First-principles data

Calculations on V_O near the a-HfO₂/a-Al₂O₃ interface (site with 1 Al and 2 Hf neighbors in amorphous Al₂O₃, 0.1 Å away from interface 1) with HSE06 (remark: one site in one model; one charge is only metastable; the glass itself may hold the carrier; this method missed its lab check) yield a vertical defect level above the valence band edge of amorphous HfO₂, charge state -2 to -1 of 4.64 eV, a reorganisation energy released in charge state -1 after vertical charge transition from -2 of 0.89 eV and a mass-weighted structural difference between the equilibrium geometries in charge states -1 and -2 of 3.7 amu^½ Å.